Q: What does SOGGA11 give for blue gold (AuIn2)?
A: The density of states N(E) averaged over approximately EF ± 0.2 eV is 0.331 states/eV per atom and the mean Fermi velocity ⟨vF⟩ is 12.02 10⁵ m/s.